In2Al3As3P2 (No. 160), +1% isotropic strain within the (0001) plane by RS-DDH → calculated minimum vertical band gap 1.950 eV